When NaAcOSe in P4/nmm is calculated with DFT-r2SCAN, the average volume of sodium atoms by Bader partitioning is 9.7 Å^3, the average volume of actinium atoms by Bader partitioning is 24.2 Å^3, the average volume of oxygen atoms by Bader partitioning is 14.7 Å^3 and the average volume of selenium atoms by Bader partitioning is 42.7 Å^3.

We ran DFT-r2SCAN on LaYAl in P-6m2 and found that its La 5d partial density of states at the Fermi level per eV per La atom is 1.06, its La 4f partial density of states at the Fermi level per eV per La atom is 0.14, its Y 4d partial density of states at the Fermi level per eV per Y atom is 0.94 and its Al 3p partial density of states at the Fermi level per eV per Al atom is 0.48.

When Rh3Zn2Si2 in R-3m is calculated with DFT-r2SCAN, the D(EF) is 0.45 per eV per atom.

We ran DFT-r2SCAN on MgPd2Sn2 in Pmmn and found that its 11 component of the elastic stiffness tensor in Voigt notation is 163 GPa, its 12 component of the elastic stiffness tensor in Voigt notation is 62.9 GPa, its 13 component of the elastic stiffness tensor in Voigt notation is 88.9 GPa, its 22 component of the elastic stiffness tensor in Voigt notation is 151 GPa, its 23 component of the elastic stiffness tensor in Voigt notation is 66.7 GPa and its 33 component of the elastic stiffness tensor in Voigt notation is 142 GPa.

We ran DFT-r2SCAN on cubic perovskite RbZnF3 in Pm-3m and found that its mean Bader charge on rubidium atoms is 0.90 e, its mean Bader charge on zinc atoms is 1.51 e and its mean Bader charge on fluorine atoms is -0.81 e.

We ran r2SCAN + SOC on C13H13ClFNO6 in P21 and found that its hole-band spin splitting is 0.00 meV and its conduction-electron spin splitting is 0.00 meV.

We ran DFT-r2SCAN on V3Mn4Al in Pmmm and found that its G is 83.7 GPa, its tensile modulus is 196 GPa, its lateral contraction ratio ν is 0.17, its D_calc is 6.12 g/cm3, its bulk modulus B is 98.9 GPa and its elastic anisotropy index Aᵁ is 0.40.

When PdAs2O6 in P-31m is calculated with DFT-r2SCAN, the Pd 4d orbital occupancy per atom is 8.4, the Pd 4d-band center vs. VBM (occupied states) is -1.75 eV, the As 4s orbital occupancy per atom is 0.7, the As 4s-band center vs. VBM (occupied states) is -10.52 eV, the As 4p orbital occupancy per atom is 1.2 and the As 4p-band center vs. VBM (occupied states) is -6.42 eV.

When Ta5Cr in C2/m is calculated with DFT-r2SCAN, the magnetic moment per atom is 0.00 μB/atom.

When Sc2TiRu3 in P4/mmm is calculated with DFT-r2SCAN, the reflectance at a wavelength of 450 nm is 49 %, the reflectance at a wavelength of 550 nm is 51 %, the reflectance at a wavelength of 633 nm is 50 % and the reflectance at a wavelength of 650 nm is 49 %.

We ran DFT-r2SCAN on Sc4NS in C2/m and found that its nearest-neighbour bond length d(Sc–N) is 2.23 angstrom and its nearest-neighbour bond length d(Sc–S) is 2.50 angstrom.

We ran DFT-r2SCAN on V4CoRh4 in I4/mmm and found that its magnetic moment per atom is 0.14 μB/atom.

We ran DFT-r2SCAN on VRuRhZn in F-43m and found that its D(EF) is 0.12 per eV per atom.

We ran DFT-r2SCAN on La4FeAl in P-1 and found that its largest spin magnetic moment in an atom-centered sphere is 2.49 μ_B.

When C7H7BBr2O4 in P-1 is calculated with r2SCAN + SOC, the hole-band spin splitting is 0.00 meV, the valence-band linear Rashba/Dresselhaus spin-splitting coefficient is 0.00 eV Å, the conduction-electron spin splitting is 0.00 meV and the linear spin-splitting coefficient of the conduction band is 0.00 eV Å.

When Sc4Ru2CuAl in R-3m is calculated with DFT-r2SCAN, the Sc 3d partial density of states at the Fermi level per eV per Sc atom is 0.50, the Ru 4d partial density of states at the Fermi level per eV per Ru atom is 0.30, the Cu 3d partial density of states at the Fermi level per eV per Cu atom is 0.19 and the Al 3p partial density of states at the Fermi level per eV per Al atom is 0.54.

When Li2Sr5Cl12 in C2/m is calculated with r2SCAN+rVV10, the nearest-neighbour bond length d(Li–Cl) is 2.44 angstrom and the nearest-neighbour bond length d(Sr–Cl) is 2.79 angstrom.

We ran DFT-r2SCAN on Y2Pt2Au in P4/mbm and found that its (ρλ)_max (worst transport axis) is 17.3 ×10⁻¹⁶ Ω m².

When AgInGa2 in C2/m is calculated with DFT-r2SCAN, the zz component of the Ag electric-field-gradient tensor in its principal axis system is -5.53 ×10²¹ V/m², the Ag-site field-gradient asymmetry parameter is 0.15, the zz component of the In electric-field-gradient tensor in its principal axis system is -8.92 ×10²¹ V/m², the In-site field-gradient asymmetry parameter is 0.51, the In NQCC (absolute value) is 167 MHz and the maximum indium nuclear quadrupole resonance (NQR) frequency is 27.2 MHz.

We ran DFT-r2SCAN on CeZnAsO in P4/nmm and found that its As NQCC (absolute value) is 1.79 MHz, its maximum arsenic nuclear quadrupole resonance (NQR) frequency is 0.963 MHz, its zz component of the O electric-field-gradient tensor in its principal axis system is 0.43 ×10²¹ V/m², its O-site field-gradient asymmetry parameter is 0.86, its O NQCC (absolute value) is 0.266 MHz and its maximum oxygen nuclear quadrupole resonance (NQR) frequency is 0.072 MHz.

We ran DFT-r2SCAN on VPdGa2 in P4/mmm and found that its imaginary dielectric function ε2 (interband only) at 0.5 eV is 31, its imaginary dielectric function ε2 (interband only) at 0.75 eV is 33, its imaginary dielectric function ε2 (interband only) at 1 eV is 34, its imaginary dielectric function ε2 (interband only) at 1.25 eV is 26, its imaginary dielectric function ε2 (interband only) at 1.5 eV is 28 and its imaginary dielectric function ε2 (interband only) at 2 eV is 27.

When CaEuH2I2 in P4mm is calculated with r2SCAN+rVV10 shifted to the HSE06 gap, the long-wavelength refractive index is 2.06, the optical permittivity ε_opt is 4.23, the RI at 589 nm is 2.15, the long-wavelength birefringence is 0.038, the refractive-index anisotropy at 589 nm is 0.048 and the photon energy hν at the 1 per micron onset of direct absorption is 2.84 eV.

We ran r2SCAN+rVV10 on K3Tl2S4 in C2/c and found that its nearest-neighbour bond length d(Tl–S) is 2.60 angstrom and its nearest-neighbour bond length d(K–S) is 3.14 angstrom.

When HfZr2Rh2PdAl3 in Amm2 is calculated with DFT-r2SCAN, the DOS at EF with SOC is 0.47 per eV per atom.